DFT results

formula, symmetry, theory, separation ΔE between the top valence band and the next lower band at the hole band edge [eV]
LiBe₂BS₄, Pmn2₁, "a calculation of effective masses (r2SCAN on HSE06's structure, without spin-orbit coupling)", 0.16
DyLuCu2O4, P2/m, r²SCAN, 0.35